- Pt on 1L 1T-SnS₂ (one adsorbed atom), adsorbate–surface reactions permitted: HSE06+D3(BJ)//r2SCAN+rVV10 (remark: the same calculation in r2SCAN+rVV10 missed its lab check; it reacts with the surface, and a lower structure may well be missing) energy released on adsorbing a free atom from vacuum (positive if exothermic) 4.72 eV
- single Ag adatom on α-cristobalite SiO2(101) with 4.9 F per nm², unreacted with the surface: HSE06+D3(BJ)//r2SCAN+rVV10 (remark: the same calculation in r2SCAN+rVV10 missed its lab check) energy released on adsorbing a free atom from vacuum (positive if exothermic) 0.25 eV
- single Ir adatom on β-Si3N4(0001) with 6.0 Si-H and 6.0 NH per nm², adsorbate–surface reactions permitted: r2SCAN+rVV10 (remark: this method missed its lab check; it reacts with the surface, and a lower structure may well be missing) energy released on adsorbing a free atom from vacuum (positive if exothermic) 4.08 eV
- a single Pd adatom on bare AlN(10-10), unreacted with the surface: rev-vdW-DF2 (remark: the same calculation in r2SCAN+rVV10 missed its lab check) energy released on adsorbing a free atom from vacuum (positive if exothermic) 2.83 eV
- a single Au adatom on bare wurtzite ZnO(10-10), unreacted with the surface: HSE06+D3(BJ)//r2SCAN+rVV10 (remark: the same calculation in r2SCAN+rVV10 missed its lab check) energy released on adsorbing a free atom from vacuum (positive if exothermic) 1.41 eV
- Sb/TiN(111) (Ti-terminated, clean), single adatom, unreacted with the surface: DFT (PBEsol) (remark: the same calculation in r2SCAN+rVV10 missed its lab check; the slab's magnetism may be an artefact) energy released on adsorbing a free atom from vacuum (positive if exothermic) 5.04 eV
- a single Co adatom on Si(100)-(2×1), with one F on each dimer atom, including any reaction with the surface: HSE06+D3(BJ)//r2SCAN+rVV10 (remark: the same calculation in r2SCAN+rVV10 missed its lab check; an atom lies within the surface; it reacts with the surface, and a lower structure may well be missing) energy released on adsorbing a free atom from vacuum (positive if exothermic) 2.30 eV
- single Mo adatom on bare CoSi2(111), ending in a Si-Co-Si trilayer, unreacted with the surface: r2SCAN+rVV10 (remark: this method missed its lab check) energy released on adsorbing a free atom from vacuum (positive if exothermic) 6.01 eV
- single Ru adatom on hydroxylated α-Al2O3(0001), with 15.3 bridging OH per nm², unreacted with the surface: HSE06+D3(BJ)//r2SCAN+rVV10 (remark: the same calculation in r2SCAN+rVV10 missed its lab check; rests on an intact structure that is metastable against reacting with the surface) energy released on adsorbing a free atom from vacuum (positive if exothermic) 0.88 eV
- single Co adatom on monolayer MoSe₂, unreacted with the surface: DFT (PBEsol) (remark: the same calculation in r2SCAN+rVV10 missed its lab check) energy released on adsorbing a free atom from vacuum (positive if exothermic) 2.94 eV
- single ruthenium atom on the (0001) face of cobalt, unreacted with the surface: r2SCAN+rVV10 (remark: this method missed its lab check) energy released on adsorbing a free atom from vacuum (positive if exothermic) 4.92 eV
- single Mo adatom on Si0.5Ge0.5(100)-(2×1), with one H on each dimer atom, adsorbate–surface reactions permitted: rev-vdW-DF2 (remark: the same calculation in r2SCAN+rVV10 missed its lab check; an atom lies within the surface; it reacts with the surface, and a lower structure may well be missing) energy released on adsorbing a free atom from vacuum (positive if exothermic) 3.26 eV
- single W adatom on 4H-SiC(0001), with one H on each top Si atom, adsorbate–surface reactions permitted: rev-vdW-DF2 (remark: the same calculation in r2SCAN+rVV10 missed its lab check; it reacts with the surface, and a lower structure may well be missing) energy released on adsorbing a free atom from vacuum (positive if exothermic) 3.33 eV
- a single Au adatom on θ-TaN(0001), with a full layer of NH in the places of the next N, unreacted with the surface: RPBE (remark: the same calculation in r2SCAN+rVV10 missed its lab check; an idealized termination) energy released on adsorbing a free atom from vacuum (positive if exothermic) 0.77 eV
- isolated Cu adatom on the bare RuO₂(110) surface, unreacted with the surface: DFT (PBEsol) (remark: the same calculation in r2SCAN+rVV10 missed its lab check; the slab's magnetism may be an artefact) energy released on adsorbing a free atom from vacuum (positive if exothermic) 2.47 eV
- isolated Al adatom on the bare MgO(100) surface, unreacted with the surface: rev-vdW-DF2 (remark: the same calculation in r2SCAN+rVV10 missed its lab check) energy released on adsorbing a free atom from vacuum (positive if exothermic) 1.24 eV